Calculated properties

With r2SCAN+U, we obtain for RbCr2F6 (I-4m2) a largest atomic moment of 3.12 μB, a magnetisation of 0.00 T and a lead of parallel spins over the best other order of -16 meV per magnetic atom.